Calculated properties

| Crystal | Space group | Case | Theory | Remark | Surface formation energy [J/m2] |
|---|---|---|---|---|---|
| Zr2Co3Si5 | Ibam | (021) surface | r²SCAN | - | 2.05 |
| C2ONSF | Pca2_1 | (001) slab | r2SCAN+rVV10 | - | 0.10 |
| ZrHfO | P2_1/c | (011) slab | r²SCAN | - | 1.80 |
| W31Zn | Fm-3m | (111) surface | r²SCAN | - | 3.63 |
| Ir2La2Si | C2/c | (110) slab | r²SCAN | - | 1.08 |
| SnHg3Mg8S12 | P1 | (001) slab | r²SCAN | - | 0.31 |
| Ba(O2)2 (barium superoxide) | P-1 | (101) slab | r²SCAN | perhaps lowered by a distortion | 0.31 |
| Pb2MgO5 | Cmcm | (110) surface | r²SCAN | - | 0.65 |
| La3IrCu5 | P-6m2 | (10-13) surface | r²SCAN | - | 0.99 |
| SnHg2Se4 | I-4 | (100) slab | r2SCAN+rVV10 | - | 0.55 |
| chalcopyrite ZnGeAs2 | I-42d | (100) surface | r²SCAN | - | 0.80 |
| CdZn4Te4Se | Imm2 | (110) surface | r2SCAN+rVV10 | - | 0.60 |
| Ti6IrZn | Pm-3 | (110) surface | r²SCAN | - | 2.10 |
| ReTi11B24 | R-3m | (01-12) slab | r²SCAN | - | 3.51 |
| TaZrC2 | I4_1/amd | (001) slab | r2SCAN+rVV10 | - | 1.97 |
| Sr3Ta4O12 | Im-3 | (301) surface | r²SCAN | - | 1.27 |
| Nb2O5 (niobium pentoxide) | C2/m | (001) slab | r²SCAN | - | 0.01 |
| SnZnK2Te4 | I-42m | (110) slab | r²SCAN | may be polar | 0.56 |
| Ag16Al15SbTe8Se24 | P1 | (1-32) surface | r²SCAN | - | 0.34 |
| alpha-sodium aluminate | - | (10-14) slab | r2SCAN+rVV10 | - | 1.04 |
| Al5CuO8 | F-43m | (311) slab | r2SCAN+rVV10 | may be polar | 1.60 |
| sarcopside ferrous phosphate | P2_1/c | (102) slab | r²SCAN | - | 0.61 |
| La2SrSe4 | I-42d | (211) slab | r2SCAN+rVV10 | - | 0.83 |
| Sn2Pd4Ca | P4_2/mnm | (201) slab | r²SCAN | - | 1.05 |
| Pd3SrO4 | Pm-3n | (221) slab | r²SCAN | - | 1.52 |
| Pd5Se | C2/m | (20-1) slab | r²SCAN | - | 1.02 |
| Ba2AsS3I | Pnma | (201) slab | r2SCAN+rVV10 | - | 0.40 |
| AlGa3P4 | I-42m | (211) slab | r²SCAN | - | 1.12 |
| ThSi2 (thorium disilicide) | I4_1/amd | (103) slab | PBEsol | - | 1.10 |
| AlMn3Nb2 | P6_3/mmc | (11-22) slab | r²SCAN | - | 2.27 |
| MoLiN2 | R3m | (01-18) slab | r²SCAN | - | 0.92 |
| delta′-dititanium nitride | - | (101) slab | r²SCAN | - | 2.62 |